Computed values

compound & space group & functional & formation energy per atom [eV per atom] \\
\hline
orthorhombic ScAgBaSe₃ & Pnma & r²SCAN+rVV10 & -1.69 \\
RbCeF4 & Pnma & r²SCAN+U & -4.00 \\
orthorhombic Ta₃Rb₂S₆ & Cmc2₁ & DFT-r2SCAN & -1.40 \\
Pt2Mo-type Ni₂Mo & Immm & DFT-r2SCAN & -0.04 \\
cubic Pd₇Sc₄Ge₆ & Im3̄m & DFT-r2SCAN & -0.81 \\
tetragonal HgCuAgGeTe₄ & I4̄ & r²SCAN+rVV10 & -0.10 \\
tetragonal Sc₄BBi₂ & I4/mmm & DFT-r2SCAN & -0.73 \\
tetragonal MnCaGe & P4/nmm & DFT-r2SCAN & -0.62 \\
monoclinic SnNi₈Fe₂ & C2/m & DFT-r2SCAN & -0.07 \\
triclinic C₁₆H₂₀N₂O₈ & P1̄ & r²SCAN+rVV10 & -0.37 \\
cubic SnZnMg & F4̄3m & DFT-r2SCAN & -0.12 \\
tetragonal Al₃CuRh₂ & P4/mmm & DFT-r2SCAN & -0.86 \\